a-SiO2 slab with 4.1 surface OH per nm², tricarbonyl(2,3-dimethylbutadiene)ruthenium adsorbed on a full inhibitor layer of bis(dimethylamino)dimethylsilane (bound by SiMe2(NMe2)2 + H* → SiC4H12N* + C2H7N; 2.1 per nm²), less one molecule per cell,, 1.45 nm² periodic slab model; transition-state theory on HSE06-D3(BJ)//r2SCAN+rVV10 (remark: not checked against measurements; one patch of a glass that a learned potential made; the reference layer relaxed to a lower form; the slab has a lower form; with estimated vibrations); log10 k_des (k_des in s⁻¹) for desorption of the intact molecule at 150 °C 11.3; log10 k_des (k_des in s⁻¹) for desorption of the intact molecule at 250 °C 12.7